{"formula": "amorphous FeNbSiB (atomic ratio Fe:Nb:Si:B = 58:16:16:10)", "xc": "DFT-r2SCAN", "remark": "a learned potential made the glass", "density [g/cm3]": 7.168, "average coordination number": 12.1, "average bond length d_avg [Å]": 2.591, "formation energy E_f [eV atom⁻¹]": -0.0680}
{"formula": "amorphous La18.2Ti8.5Zr5.9Sc4.5O62.9", "xc": "r2SCAN with HSE06's shift", "remark": "a learned potential made the glass", "theoretical E_g (Tauc) [eV]": 4.67, "refractive index (633 nm)": 2.135}
{"formula": "amorphous Si80Al20 oxynitride with 74% N", "xc": "r2SCAN+rVV10", "remark": "a learned potential made the glass", "density [g/cm3]": 2.965, "Young's modulus of elasticity [GPa]": 208, "average cation coordination number": 4.06, "average bond length d_avg [Å]": 1.749, "formation energy E_f [eV atom⁻¹]": -1.56}
{"formula": "amorphous Si25.6Al7.5La4.5O48.7N13.7", "xc": "DFT-r2SCAN", "remark": "a learned potential made the glass", "energy of formation [eV atom⁻¹]": -2.581}
{"formula": "amorphous Sn19.4Ge10.2Zn5.6O64.8", "xc": "r2SCAN+rVV10", "remark": "a learned potential made the glass", "density [g/cm3]": 5.713, "Young's modulus of elasticity [GPa]": 106, "average cation coordination number": 5.22, "average bond length d_avg [Å]": 1.990, "formation energy E_f [eV atom⁻¹]": -1.70}
{"formula": "amorphous Ge13Sb8Se59S20", "xc": "DFT-r2SCAN", "remark": "a learned potential made the glass", "static dielectric constant": 8.22}
{"formula": "amorphous Si26.1Y8.7O65.2", "xc": "DFT-r2SCAN", "remark": "a learned potential made the glass", "static dielectric constant": 7.00}
{"formula": "amorphous Ta12.9La10.9Hf9.2O67", "xc": "DFT-r2SCAN", "remark": "a learned potential made the glass", "static dielectric constant": 19.8}
{"formula": "amorphous ZrYW (atomic ratio Zr:Y:W = 53:25:22)", "xc": "DFT-r2SCAN", "remark": "a learned potential made the glass", "density [g/cm3]": 7.730, "average coordination number": 12.2, "average bond length d_avg [Å]": 3.215, "formation energy E_f [eV atom⁻¹]": 0.254}
{"formula": "amorphous SiTeS (atomic ratio Si:Te:S = 12:29:59)", "xc": "r2SCAN with HSE06's shift", "remark": "a learned potential made the glass", "refractive index (1550 nm)": 2.958}
{"formula": "amorphous B24.2Mg8.9Si7.3O59.7", "xc": "r2SCAN with HSE06's shift", "remark": "a learned potential made the glass", "theoretical E_g (Tauc) [eV]": 6.97, "refractive index (633 nm)": 1.509}
{"formula": "amorphous Si31Sr3.4O65.5", "xc": "DFT-HSE06", "remark": "a learned potential made the glass", "theoretical band gap including tail states [eV]": 5.57}
{"formula": "amorphous GeSbSe (atomic ratio Ge:Sb:Se = 33:33:34)", "xc": "DFT-r2SCAN", "remark": "a learned potential made the glass", "static dielectric constant": 24.8}
{"formula": "amorphous Si23.7Ta9.2O60.4N6.7", "xc": "a learned potential", "density [g/cm3]": 3.708, "atomic density (N) [atoms/nm³]": 65.82, "average cation coordination number": 4.289}
{"formula": "amorphous Al87Ba13 oxide", "xc": "r2SCAN with HSE06's shift", "remark": "a learned potential made the glass", "theoretical E_g (Tauc) [eV]": 5.55, "refractive index (633 nm)": 1.673}
{"formula": "amorphous SbTeS (atomic ratio Sb:Te:S = 40:45:15)", "xc": "r2SCAN with HSE06's shift", "remark": "a learned potential made the glass", "refractive index (1550 nm)": 4.734}